DFT results

formula, system, functional, remark, result
polar o-phase of HfO₂ (Pca2_1) with Sn substituting 3.12% of the cations and 1.56% of the O sites left vacant without charge compensation, "stress-free, one quasi-random Hf31SnO63 cell, uniform polarization reversal with the polar and spacer layers swapping roles", HSE06 on r2SCAN+rVV10 geometries, "not checked against measurements; may be too low, as this method's own top may lie elsewhere; another path to the same state is lower", "energy barrier to polarisation reversal, ΔEb 49.1 meV per formula unit"
charge-compensated wurtzite Ga₀.₇₅Sc₀.₂₅N with 2.08% of the cation sites and 2.08% of the N sites vacant, "stress-free, one quasi-random Ga35Sc12N47 cell, uniform polarization reversal through the layered hexagonal structure", PBEsol, not checked against measurements, "energy barrier to polarisation reversal, ΔEb 228.4 meV per formula unit; relative energy of the reversed state (initial state = 0, dopants not redistributed) 7.1 meV per formula unit"
polar orthorhombic (Pca21) Hf0.5Zr0.5O2 with Ge on 6.25% of the cation sites, "(111) film at +1% biaxial strain, one quasi-random Hf15Zr15Ge2O64 cell, uniform polarization reversal with the polar and spacer layers swapping roles", HSE06 on r2SCAN+rVV10 geometries, "not checked against measurements; may be too low, as this method's own top may lie elsewhere; another path to the same state is lower", "energy barrier to polarisation reversal, ΔEb 11.4 meV per formula unit"
"Hf₀.₇₅Zr₀.₂₅O₂ in the polar orthorhombic phase (space group Pca2_1, No. 29) with uncompensated V_O on 4.69% of O sites", "stress-free, one quasi-random Hf24Zr8O61 cell, uniform polarization reversal with oxygen crossing the cation planes, through Pbcm", PBEsol, not checked against measurements, "energy barrier to polarisation reversal, ΔEb 134.3 meV per formula unit; relative energy of the reversed state (initial state = 0, dopants not redistributed) 9.0 meV per formula unit; spontaneous polarization Ps (half the switched charge along c) 65.3 μC/cm²"
wurtzite Al₀.₆₇Sc₀.₃₃N with Be on 8.33% of the cation sites and O on 8.33% of the anion sites, "stress-free, one quasi-random Al28Sc16Be4N44O4 cell, uniform polarization reversal through the layered hexagonal structure", LDA, not checked against measurements, "energy barrier to polarisation reversal, ΔEb 50.5 meV per formula unit; relative energy of the reversed state (initial state = 0, dopants not redistributed) 1.8 meV per formula unit; spontaneous polarization Ps (half the switched charge along c) 100.4 μC/cm²"
polar o-Hf₀.₅Zr₀.₅O₂ co-doped with cation-site V (6.25%) and anion-site N (3.12%), "stress-free, one quasi-random Hf15Zr15V2O62N2 cell, uniform polarization reversal with oxygen crossing the cation planes, through Pbcm", LDA, not checked against measurements, "energy barrier to polarisation reversal, ΔEb 127.4 meV per formula unit; relative energy of the reversed state (initial state = 0, dopants not redistributed) -0.1 meV per formula unit; spontaneous polarization Ps (half the switched charge along c) 68.3 μC/cm²"
HfO₂ (Pca2₁), "(011) film at 0% biaxial strain, uniform polarization reversal with oxygen crossing the cation planes, through Pbcm", LDA, not checked against measurements, "energy barrier to polarisation reversal, ΔEb 170.4 meV per formula unit; spontaneous polarization Ps (half the switched charge along c) 67.4 μC/cm²"
"polar orthorhombic (Pca21) ZrO2 with Al on 3.12% of the cation sites, Ga on 3.12% of the cation sites and compensating vacancies on 1.56% of the O sites", "stress-free, one quasi-random Zr30AlGaO63 cell, uniform polarization reversal with the polar and spacer layers swapping roles", r2SCAN+rVV10, not checked against measurements, "energy barrier to polarisation reversal, ΔEb 27.0 meV per formula unit; relative energy of the reversed state (initial state = 0, dopants not redistributed) 24.6 meV per formula unit; spontaneous polarization Ps (half the switched charge along c) 40.4 μC/cm²"
w-AlN:B with B at 4.17% of cation sites, "(0001) film at -1% biaxial strain, one quasi-random Al46B2N48 cell, uniform polarization reversal through the layered hexagonal structure", HSE06 on r2SCAN+rVV10 geometries, not checked against measurements, "energy barrier to polarisation reversal, ΔEb 493.5 meV per formula unit"
"ZrO₂ in the polar orthorhombic Pca2_1 structure with La replacing 6.25% and Ce replacing 3.12% of the cations, charge-balanced by vacancies on 1.56% of the O sites", "stress-free, one quasi-random Zr29La2CeO63 cell, lowest unconstrained path found for polarization reversal in 32 formula units", r2SCAN+rVV10, not checked against measurements; the saddle is unconfirmed, "energy barrier to polarisation reversal, ΔEb 26.5 meV per formula unit"
w-GaN:Sc with Sc at 16.7% of cation sites, "stress-free, one quasi-random Ga40Sc8N48 cell, uniform polarization reversal through the layered hexagonal structure", r2SCAN, not checked against measurements, "energy barrier to polarisation reversal, ΔEb 345.3 meV per formula unit; relative energy of the reversed state (initial state = 0, dopants not redistributed) 0.3 meV per formula unit"
"vacancy-compensated Sr-doped Pca2₁ Hf₀.₅Zr₀.₅O₂, Sr on 6.25% of cation sites and vacancies on 3.12% of O sites", "stress-free, one quasi-random Hf15Zr15Sr2O62 cell, uniform polarization reversal with oxygen crossing the cation planes, through Pbcm", r2SCAN+rVV10, not checked against measurements, "energy barrier to polarisation reversal, ΔEb 130.5 meV per formula unit; relative energy of the reversed state (initial state = 0, dopants not redistributed) 0.6 meV per formula unit; spontaneous polarization Ps (half the switched charge along c) 62.4 μC/cm²"
"polar orthorhombic (Pca21) Hf0.5Zr0.5O2 with Ca on 3.12% of the cation sites, compensating vacancies on 1.56% of the O sites and uncompensated vacancies on 1.56% of the O sites", "stress-free, one quasi-random Zr16Hf15CaO62 cell, uniform polarization reversal with the polar and spacer layers swapping roles", LDA, not checked against measurements, "energy barrier to polarisation reversal, ΔEb 49.6 meV per formula unit; relative energy of the reversed state (initial state = 0, dopants not redistributed) 24.9 meV per formula unit; spontaneous polarization Ps (half the switched charge along c) 51.0 μC/cm²"
"Hf₀.₅Zr₀.₅O₂ in the polar orthorhombic Pca2_1 structure with Al replacing 6.25% and Ce replacing 3.12% of the cations, charge-balanced by vacancies on 1.56% of the O sites", "stress-free, one quasi-random Zr15Hf14Al2CeO63 cell, uniform polarization reversal with the polar and spacer layers swapping roles", r2SCAN, not checked against measurements, "energy barrier to polarisation reversal, ΔEb 42.1 meV per formula unit; relative energy of the reversed state (initial state = 0, dopants not redistributed) 16.1 meV per formula unit; spontaneous polarization Ps (half the switched charge along c) 44.4 μC/cm²"
polar orthorhombic (Pca21) ZrO2 with Ca on 3.12% of the cation sites and compensating vacancies on 1.56% of the O sites, "(001) film at -2% biaxial strain, one quasi-random Zr31CaO63 cell, uniform polarization reversal through the tetragonal structure", r2SCAN, not checked against measurements, "energy barrier to polarisation reversal, ΔEb 34.9 meV per formula unit; relative energy of the reversed state (initial state = 0, dopants not redistributed) 17.6 meV per formula unit; spontaneous polarization Ps (half the switched charge along c) 53.3 μC/cm²"
"Al-doped ferroelectric orthorhombic HfO₂ (Pca2_1) with 12.5% of the cations substituted, the dopants clustered on neighboring sites and charge-compensating vacancies on 3.12% of the O sites", "stress-free, Hf28Al4O62 cell, uniform polarization reversal through the tetragonal structure", PBEsol, not checked against measurements; the tetragonal structure is distorted, "energy barrier to polarisation reversal, ΔEb 55.0 meV per formula unit; relative energy of the reversed state (initial state = 0, dopants not redistributed) 43.9 meV per formula unit; spontaneous polarization Ps (half the switched charge along c) 40.8 μC/cm²"
"vacancy-compensated Sb-doped Pca2₁ HfO₂, Sb on 18.8% of cation sites and vacancies on 4.69% of O sites", "stress-free, one quasi-random Hf26Sb6O61 cell, uniform polarization reversal with oxygen crossing the cation planes, through Pbcm", LDA, not checked against measurements, "energy barrier to polarisation reversal, ΔEb 169.5 meV per formula unit; relative energy of the reversed state (initial state = 0, dopants not redistributed) 50.1 meV per formula unit; spontaneous polarization Ps (half the switched charge along c) 73.2 μC/cm²"
wurtzite Zn0.67Mg0.33O with Na on 4.17% of the cation sites and compensating vacancies on 2.08% of the O sites, "stress-free, one quasi-random Zn30Mg16Na2O47 cell, lowest unconstrained path found for polarization reversal in 48 formula units", r2SCAN+rVV10, not checked against measurements; its saddle is one of uniform reversal, "energy barrier to polarisation reversal, ΔEb 38.2 meV per formula unit"
w-ZnO:Ca with Ca at 33.3% of cation sites, "stress-free, one quasi-random Zn32Ca16O48 cell, lowest unconstrained path found for polarization reversal in 48 formula units", PBEsol, not checked against measurements, "energy barrier to polarisation reversal, ΔEb 34.0 meV per formula unit"
"HfO₂ in the polar orthorhombic phase (space group Pca2_1, No. 29) with uncompensated V_O on 3.12% of O sites", "(001) film at 0% biaxial strain, Hf32O62 cell, uniform polarization reversal with oxygen crossing the cation planes, through Pbcm", HSE06 on r2SCAN+rVV10 geometries, not checked against measurements, "energy barrier to polarisation reversal, ΔEb 183.2 meV per formula unit"
w-AlN:Lu with Lu at 33.3% of cation sites, "(0001) film at -3% biaxial strain, one quasi-random Al32Lu16N48 cell, lowest unconstrained path found for polarization reversal in 48 formula units", PBEsol, not checked against measurements, "energy barrier to polarisation reversal, ΔEb 50.6 meV per formula unit"
"ZrO₂ in the polar orthorhombic Pca2_1 structure with Gd replacing 6.25% and Ge replacing 3.12% of the cations, charge-balanced by vacancies on 1.56% of the O sites", "stress-free, one quasi-random Zr29Gd2GeO63 cell, uniform polarization reversal with the polar and spacer layers swapping roles", r2SCAN, not checked against measurements, "energy barrier to polarisation reversal, ΔEb 28.1 meV per formula unit; relative energy of the reversed state (initial state = 0, dopants not redistributed) 22.6 meV per formula unit; spontaneous polarization Ps (half the switched charge along c) 43.1 μC/cm²"
cation-codoped polar orthorhombic HfO₂ containing Y (12.5% of cation sites) and Ta (12.5% of cation sites), "stress-free, one quasi-random Hf24Y4Ta4O64 cell, uniform polarization reversal through the tetragonal structure", HSE06 on r2SCAN+rVV10 geometries, not checked against measurements, "energy barrier to polarisation reversal, ΔEb 53.3 meV per formula unit"
Ge-doped polar orthorhombic ZrO₂ (Pca2₁) with Ge on 6.25% of cation sites, "(001) film at 0% biaxial strain, one quasi-random Zr30Ge2O64 cell, uniform polarization reversal through the tetragonal structure", PBEsol, not checked against measurements, "energy barrier to polarisation reversal, ΔEb 23.3 meV per formula unit; relative energy of the reversed state (initial state = 0, dopants not redistributed) 9.5 meV per formula unit; spontaneous polarization Ps (half the switched charge along c) 45.0 μC/cm²"
w-Al₀.₆₇Sc₀.₃₃N:Ga with Ga at 16.7% of cation sites, "(0001) film at -2% biaxial strain, one quasi-random Al24Sc16Ga8N48 cell, lowest unconstrained path found for polarization reversal in 48 formula units", PBEsol, not checked against measurements, "energy barrier to polarisation reversal, ΔEb 74.1 meV per formula unit"
w-Al₀.₈₃Sc₀.₁₇N:Lu with Lu at 2.08% of cation sites, "stress-free, one quasi-random Al39Sc8LuN48 cell, lowest unconstrained path found for polarization reversal in 48 formula units", r2SCAN, not checked against measurements, "energy barrier to polarisation reversal, ΔEb 75.9 meV per formula unit"
"vacancy-compensated Sr-doped Pca2₁ ZrO₂, Sr on 3.12% of cation sites and vacancies on 1.56% of O sites", "(001) film at -3% biaxial strain, one quasi-random Zr31SrO63 cell, lowest unconstrained path found for polarization reversal in 32 formula units", r2SCAN+rVV10, not checked against measurements; the path passes a structure below both polar states, "energy barrier to polarisation reversal, ΔEb 21.2 meV per formula unit"
"wurtzite AlN with La on 25% of the cation sites, with the dopants filling whole columns along c", "stress-free, Al36La12N48 cell, uniform polarization reversal through the layered hexagonal structure", r2SCAN, not checked against measurements, "energy barrier to polarisation reversal, ΔEb 319.8 meV per formula unit; relative energy of the reversed state (initial state = 0, dopants not redistributed) -0.1 meV per formula unit; spontaneous polarization Ps (half the switched charge along c) 114.2 μC/cm²"
scandium-doped wurtzite AlN (50% of cation sites) with dopants only in alternate basal planes, "stress-free, Al24Sc24N48 cell, lowest unconstrained path found for polarization reversal in 48 formula units", r2SCAN+rVV10, not checked against measurements, "energy barrier to polarisation reversal, ΔEb 68.8 meV per formula unit"
w-Al₀.₇₅Sc₀.₂₅N:Y with Y at 16.7% of cation sites, "stress-free, one quasi-random Al28Sc12Y8N48 cell, lowest unconstrained path found for polarization reversal in 48 formula units", HSE06 on r2SCAN+rVV10 geometries, not checked against measurements, "energy barrier to polarisation reversal, ΔEb 43.2 meV per formula unit"
polar orthorhombic (Pca21) ZrO2 with Si on 6.25% of the cation sites, "stress-free, one quasi-random Zr30Si2O64 cell, uniform polarization reversal with the polar and spacer layers swapping roles", PBEsol, not checked against measurements, "energy barrier to polarisation reversal, ΔEb 15.9 meV per formula unit; relative energy of the reversed state (initial state = 0, dopants not redistributed) 0.0 meV per formula unit; spontaneous polarization Ps (half the switched charge along c) 41.2 μC/cm²"
"polar orthorhombic (Pca2_1) ZrO₂, V on 12.5% of cation sites, compensating cation vacancies on 3.12% of cation sites", "stress-free, one quasi-random Zr27V4O64 cell, uniform polarization reversal with oxygen crossing the cation planes, through Pbcm", PBEsol, not checked against measurements, "energy barrier to polarisation reversal, ΔEb 130.0 meV per formula unit; relative energy of the reversed state (initial state = 0, dopants not redistributed) 7.9 meV per formula unit; spontaneous polarization Ps (half the switched charge along c) 79.6 μC/cm²"